Calculated properties

| formula | space group | case | theory | ionisation energy [eV] |
|---|---|---|---|---|
| AlIn₂As₃(116) surface | I4̄m2 | AlIn2As3 termination above AlIn2As3, from the bulk band edges | HSE06 | 5.33 |